Computed values

DFT (LDA) gives Zr₆PdSb (space group No. 200) (with the lattice vectors of Ti₆PdSb) a theoretical electronic band gap of 0.0 eV.